First-principles data

compound & space group & case & functional & WF [eV] \\
\hline
NiCoMn2(110) surface & P4/mmm & 8.1 Å thick & PBE & 4.42 \\